[r2SCAN+rVV10] C12H20N6O2 (P-1): calculated direct band gap = 4.64 eV
[hybrid DFT (HSE06)] FeSeS (P2/m): calculated direct band gap = 1.70 eV, calculated band gap with SOC = 1.45 eV